Calculated properties

Br₆CsDyLiRb (Pmmm) by DFT-PBEsol (remark: doubtful: the cell and its end members may not have kept one structure) → E_mix (ref. Rb₂LiDyBr₆ and Cs₂LiDyBr₆, both P4/mmm) 0.084 meV/atom